DFT results

the AlPd2Sr2(100) surface (#43) (5.1-Å-thick slab) was studied in r2SCAN meta-GGA, where its nearest-neighbor distance averaged over all atoms equals 2.700 Å, its height difference between the highest and lowest nuclei in the film equals 4.555 Å and its minimum nearest-neighbour distance equals 2.435 Å.
the Al3Ga2AsSb4(010) surface (#8) (6.4-Å-thick slab) was studied in HSE06 hybrid DFT, where its nearest-neighbor distance averaged over all atoms equals 2.575 Å, its height difference between the highest and lowest nuclei in the film equals 4.905 Å and its minimum nearest-neighbour distance equals 2.428 Å.
A slab model of the (110) surface of Al4CoRh5 (≈8 Å thick, Al → Ni substitution at the outermost Al sites) was studied in DFT (PBEsol), where its nearest-neighbor distance averaged over all atoms equals 2.481 Å, its thickness excluding van der Waals radii equals 6.250 Å and its nearest-neighbour distance from a substitution site to the rest of the slab equals 2.543 Å.
Within r2SCAN meta-GGA, the (0001) surface of ScTi3In3 (P63/m) (7.0 Å film) is found to have a nearest-neighbor distance averaged over all atoms of 2.881 Å, a height difference between the highest and lowest nuclei in the film of 5.073 Å and a minimum nearest-neighbour distance of 2.808 Å.
the LaCsSTe(11-20) surface (#160) (6.7-Å-thick slab) was studied in HSE06 hybrid DFT, where its nearest-neighbor distance averaged over all atoms equals 3.034 Å, its height difference between the highest and lowest nuclei in the film equals 5.418 Å and its minimum nearest-neighbour distance equals 2.702 Å.
Within r2SCAN meta-GGA, the CuAgCo2(11-20) surface (#160) (3.9-Å-thick slab) is found to have a nearest-neighbor distance averaged over all atoms of 2.402 Å, a height difference between the highest and lowest nuclei in the film of 3.002 Å and a minimum nearest-neighbour distance of 2.166 Å.
A nanosheet of LaFI2 (#194) (4-layer stack) was studied in r²SCAN+D3(BJ), where its nearest-neighbor distance averaged over all atoms equals 2.900 Å, its thickness excluding van der Waals radii equals 28.06 Å and its average interlayer spacing equals 7.866 Å.
the InCu2Au3(010) surface (#65) (19.4-Å-thick slab) was studied in r2SCAN meta-GGA, where its nearest-neighbor distance averaged over all atoms equals 2.669 Å, its height difference between the highest and lowest nuclei in the film equals 17.97 Å and its minimum nearest-neighbour distance equals 2.592 Å.
the Ga2PSb(110) surface (#122) (12.3-Å-thick slab) was studied in HSE06 hybrid DFT, where its nearest-neighbor distance averaged over all atoms equals 2.427 Å, its height difference between the highest and lowest nuclei in the film equals 10.95 Å and its minimum nearest-neighbour distance equals 2.315 Å.
Within DFT (PBEsol), the PtFe3(0001) surface (#194) (14.9-Å-thick slab) is found to have a nearest-neighbor distance averaged over all atoms of 2.556 Å, a height difference between the highest and lowest nuclei in the film of 12.75 Å and a minimum nearest-neighbour distance of 2.508 Å.
Within DFT (PBEsol), the Tl2SeCl2Br4(101) surface (#87) (11.6-Å-thick slab) is found to have a nearest-neighbor distance averaged over all atoms of 2.651 Å, a height difference between the highest and lowest nuclei in the film of 8.953 Å and a minimum nearest-neighbour distance of 2.376 Å.
Within r2SCAN meta-GGA, the Cr6ScGe6(10-11) surface (#191) (11.5-Å-thick slab) (remark: doubtful: the cells may be in different spin or electronic states, so their differences needn't come from the stated change) is found to have a nearest-neighbor distance averaged over all atoms of 2.471 Å, a height difference between the highest and lowest nuclei in the film of 10.49 Å and a minimum nearest-neighbour distance of 2.277 Å.
Within r2SCAN meta-GGA, the In3Zr5(110) surface (#69) (5.1-Å-thick slab) is found to have a nearest-neighbor distance averaged over all atoms of 3.050 Å, a height difference between the highest and lowest nuclei in the film of 3.702 Å and a minimum nearest-neighbour distance of 3.037 Å.
Within r2SCAN meta-GGA, the TaHf2C2N(11-20) surface (#156) (6.4-Å-thick slab) is found to have a nearest-neighbor distance averaged over all atoms of 2.113 Å, a height difference between the highest and lowest nuclei in the film of 4.844 Å and a minimum nearest-neighbour distance of 2.040 Å.
Within DFT (PBEsol), a slab model of the (100) surface of Al3MoTi2 (slab thickness of about 8 Å, indexed in the ordered cell, Al atoms nearest the surface replaced with Ge) is found to have a nearest-neighbor distance averaged over all atoms of 2.630 Å, a thickness excluding van der Waals radii of 6.174 Å and a nearest-neighbour distance from a substitution site to the rest of the slab of 2.674 Å.
Within DFT (PBEsol), a slab model of the (010) surface of sodium gallate (NaGaO2) (≈7 Å thick, Na → K substitution at the outermost Na sites) is found to have a nearest-neighbor distance averaged over all atoms of 1.952 Å, a thickness excluding van der Waals radii of 6.571 Å and a nearest-neighbour distance from a substitution site to the rest of the slab of 2.640 Å.